First-principles data

crystal  space group  method  bulk elastic modulus [GPa]
indium gallium aluminum arsenide InGaAlAs3  P3m1, #156  PET-OMat-S (machine-learned potential)  57